We ran PBEsol on HSE06 geometries on the N_O–V_La pair in hexagonal lanthanum sesquioxide (charge -3, spin 1/2, on the O site with 6 La at a mean 2.73 Å, about C1 symmetry, nucleus: La with 6 O at 2.28 to 2.84 Å and 1 N at 2.73 Å, 2.73 Å from the atom with the most spin, mean of 2 alike) (remark: the isotropic part lacks core polarization) and found that its isotropic hyperfine constant a_iso of ¹³⁹La is -16.7 MHz and its anisotropic ¹³⁹La hyperfine coupling constant b (A∥ = a + 2b) is 3.11 MHz.